- In2NAs in P-4m2: v2-sregTM D(E) averaged from about 0.2 eV below to about 0.2 eV above EF 0.166 states/eV per atom, average band velocity magnitude at EF 2.684 10⁵ m/s
- Ge3C in R3m: GFN1-xTB (tight binding) D(E) averaged from about 0.2 eV below to about 0.2 eV above EF 0.128 states/eV per atom, Hill-averaged shear modulus GH 28.92 GPa, Hill Young's modulus EH 78.64 GPa, single-crystal elastic constant C11 117.7 GPa, single-crystal elastic constant C12 87.23 GPa, single-crystal elastic constant C13 60.28 GPa